DFT results

crystal; space group; theory; result
Mo1 Os3; P6_3/mmc; DFT (r2SCAN); resistivity–mean free path product along the worst axis 10.1 ×10⁻¹⁶ Ω m²
Ga1 Ru4 Ti3; R-3m; DFT (r2SCAN); "small-sphere absorption in water over the 400–700 nm range 6.3 μm²/μm³; small-sphere absorption in water over the 700–1350 nm range 2.0 μm²/μm³"
Fe2 Hf1 In1; Pmma; DFT (r2SCAN); magnitude of the Hf spin magnetic moment with spin-orbit coupling 0.30 μB
As1 Ba2 Ge3 Pd4; P-4m2; DFT (r2SCAN); "Ba 5d projected DOS at the Fermi level (states/eV per Ba atom) 0.46; Pd 4d projected DOS at the Fermi level (states/eV per Pd atom) 0.28; Ge 4s projected DOS at the Fermi level (states/eV per Ge atom) 0.041; Ge 4p projected DOS at the Fermi level (states/eV per Ge atom) 0.68; As 4s projected DOS at the Fermi level (states/eV per As atom) 0.019; As 4p projected DOS at the Fermi level (states/eV per As atom) 0.30"